Formula  Space group  System  Functional  Density of states within about 0.2 eV of the Fermi level [states/eV per atom]  Mean Fermi velocity [10⁵ m/s]
Ta3Tl  P4/mmm  at 3 GPa  vdW-DF3-opt1  0.522  3.669